First-principles data

| crystal | space group | system | functional | computed band gap [eV] |
|---|---|---|---|---|
| Pb3Ti2SnO9 | No. 6 | +1.5% biaxial strain in the (001) plane | LDA+U | 2.4 |
| BaCaTi2O6 | No. 225 | -0.75% biaxial strain in the (111) plane | PBE0 | 4.0 |